Task: estimate the r2SCAN, from the optical spectrum result for Ti3O4 (space group #139) (wavelength: 633, thickness: 10).
Answer: plasma energy of the free electrons 5.98 eV

Q: What does DFT-PBEsol give for Pd3PtAl3Si (space group #146)?
A: The resistivity at 300 K is 18 μΩ cm.

Task: estimate the DFT-HSE06 result for ordered K0.25Li0.75NbO3 (space group #146).
Answer: calculated band gap 4.4 eV

Q: What does r2SCAN+rVV10 give for ScSe (space group #194)?
A: The calculated band gap is 0.0 eV.

Q: What does DFT-r2SCAN give for MgBeF4 (space group Cmcm)?
A: The volume is 11 Å³ per atom.

Q: What does r2SCAN+rVV10 give for ScTeCl (space group #12) (remark: without LO-TO splitting)?
A: The highest zone-center phonon frequency is 290 cm⁻¹.

Q: What does r2SCAN+rVV10 give for Cs2KBiCl6 (space group #225)?
A: The net magnetic moment is 0.0 μB per atom.

Task: estimate the r2SCAN+rVV10 result for Ca2SbCl (space group #166).
Answer: volume 29 Å³ per atom